## MgPd14In (P4/mmm, #123), neutral interstitial H atom, periodic cell with 32 atoms
MS-PBEl results
density of states N(E) averaged over approximately EF ± 0.4 eV: 1.127 states/eV per atom